VSi2 (P6222), P on Si's site near Si on V's site
functional: r2SCAN
defect relaxation volume (243-site supercell): 2.7 Å³
distance from the point-defect atom to the closest silicon atom: 2.46 Å
Bader net charge of the phosphorus atom forming the defect: -1.08 e

Pd2Si (P-62m), one B atom captured by the Si monovacancy, the lowest of the inequivalent Si sites, B next to 9 Pd, including the vacancy's formation, B taken from B2H6 with release of H2, removed Si referred to the pure element
functional: r²SCAN+rVV10 on rescaled r²SCAN geometries
remark: not checked against measurements
energy of solution ΔE_sol (ZPE not included): 1.81 eV
energy of dissolution (r2SCAN ZPVE included): 1.42 eV

otherwise H-covered 4H-SiC(0001) with bilayer steps, reaction H(g) + NH2* → NH* + H2(g) (abstraction by a radical) at a surface C atom at a step's edge, a neighbouring C bears H, 2.62 nm² cell
functional: r²SCAN+rVV10
remark: this method missed its lab check on barriers
activation energy with respect to the adsorbed reactant: 0.09 eV
energy of the transition state above the separated reactants: -0.06 eV
Ea,rev (from adsorbed products): 0.68 eV
overall barrier height, largest energy difference between any state and a later, higher one, counting desorption: 0.09 eV

H-free amorphous silicon oxycarbide with 9 at.% C (Si42C10O64 model), reaction Si-C + CH3OH → Si-OCH3 + H-C of one molecule with one Si-C bond, at one 1.95 Å bond picked as typical, with the attacked Si bonded to 2 O and 2 C, and the leaving C to 4 Si at angles of 96°, 103° and 127° to the bond
functional: rev-vdW-DF2 on r²SCAN+rVV10 geometries
remark: not checked against measurements; the glass is a bond-switching model
initial-state energy (molecule next to the bond) referenced to the free gas and the bare glass: -0.59 eV

α-Ga2O3, As_O, charge +5, As relaxed off the site, like an interstitial beside a vacancy, no free-carrier scattering, 1e20 defects/cm³
functional: HSE06 (partly with r²SCAN force constants) + T-matrix and Boltzmann transport
remark: the same calculation in r2SCAN missed its lab check on dopants that give free carriers; the defect's scattering is probably a little low; rough, as a distortion around the defect is nearly unstable
avg. phonon-defect scattering rate (ΔIFC only, f = 1.5 THz): 150 ns⁻¹
avg. phonon-defect scattering rate (ΔIFC only, f = 2 THz): 200 ns⁻¹
avg. phonon-defect scattering rate (ΔIFC only, f = 3 THz): 350 ns⁻¹
avg. phonon-defect scattering rate (ΔIFC only, f = 4 THz): 260 ns⁻¹
avg. phonon-defect scattering rate (ΔIFC only, f = 6 THz): 270 ns⁻¹
avg. phonon-defect scattering rate (ΔIFC only, f = 8 THz): 280 ns⁻¹

gas-phase addition reaction of RuO4 with GeH4 giving RuO2(GeH3O)(OH)
functional: ωB97X-D3(BJ)
entropy of reaction at 298 K and 1 bar: -106.5 J/(mol K)
zero-point energy correction to the reaction enthalpy: 14.7 kJ/mol

OsAl (Pm-3m), Ta diffusion by exchange with a vacancy, on Al's site, paired with a vacancy of Al, rich limits set by the pure elements or spontaneous vacancies, ignoring other compounds
functional: optB86b-vdW on r²SCAN geometries
remark: the same calculation in r2SCAN missed its lab check; diffusion in real samples may be far faster
diffusion activation energy at the equilibrium vacancy concentration under Os-rich conditions: 6.99 eV
diffusion activation energy at the equilibrium vacancy concentration under Al-rich conditions: 7.72 eV

zinc-blende ZnSe (F-43m), interstitial Mn
functional: r2SCAN
remark: a lower state may be missing
number of singly occupied orbitals in the +2 charge state: 5
number of singly occupied orbitals in the +1 charge state: 4
local magnetic moment on the Mn atom in charge state +2, within its PAW sphere: 4.24 μB
local magnetic moment on the Mn atom in charge state +1, within its PAW sphere: 3.79 μB

a-In-Zn-O (cation ratio In:Zn = 5:1), O atom (bonded to 2 In and 1 Zn at 1.94 to 2.08 Å), defect-free, quenched sample 3
functional: HSE06 on r²SCAN geometries
remark: such values missed their lab check; a learned potential made the glass
¹⁷O QCC (C_Q): 4.21 MHz

a-Ga-Zn-O (cation ratio Ga:Zn = 1:5), O atom (bonded to 4 Zn; 2.74 Å from the defect) at an O vacancy holding one H (charge -1; as H on metal; the missing O was bonded to 4 Zn; nearest metals Zn at 1.6 Å, Zn at 1.8 Å, Zn at 1.8 Å, Zn at 2.5 Å and Zn at 3.4 Å)
functional: r2SCAN
remark: not checked against measurements; a learned potential made the glass; metals trap two of the electrons, and in HSE06 such forms are almost never as stable as charge +1; without the cell's charged background, about 0.2 eV higher per unit of positive charge; with the core hole its sign may differ
initial-state O 1s core-level binding energy shift relative to the O average in the defect-free film: -0.10 eV
initial-state contribution to the O 1s binding energy shift, referenced to the same atom with no defect present: -0.25 eV

baddeleyite (ZrO2), Ca_Zr–Nb_Zr, in its lowest form at each charge
functional: HSE06
remark: not checked against measurements
lowest principal value of the force dipole tensor at defect charge q = -1, Fermi level at the top of the valence band (positive when it dilates the crystal): 1.6 eV
intermediate principal value of the elastic dipole tensor (positive = expansive) for charge state -1, Fermi level at the VBM: 2.4 eV
maximum eigenvalue of the elastic dipole tensor Pij for q = -1 and EF = E_VBM (positive = expansive): 8.7 eV

the aqueous cleavage of the Ge-Si bond of Ge(SiH3)3-SiH3 (a cluster model of SiGe) by NH2O⁻, 3 further explicit waters, etchant at 1 mol/L, direct path with no adduct
functional: r²SCAN-D4/SMD//B3LYP-D4
remark: this method missed its lab check; no saddle was found, so a constrained structure stands in for it
TS1 Gibbs energy minus the sum of the isolated reactant Gibbs energies (Ge-O formation, Ge-Si scission, T = 25 °C): 150.8 kJ/mol